Within PBE, ε-gallium monotelluride (space group #187) (remark: doubtful: it includes the strain energy of another functional's geometry) is found to have an energy of formation of -0.35 eV per atom. When GaTe (C2/m) is measured, the formation enthalpy is -78.8 kJ/mol (298 K, calorimetry).

trigonal ordered Mg₀.₅Zn₀.₅O (space group #156) (P3m1 order with 17% unlike pairs) was studied in PBE, where its energy of formation equals -2.08 eV per atom.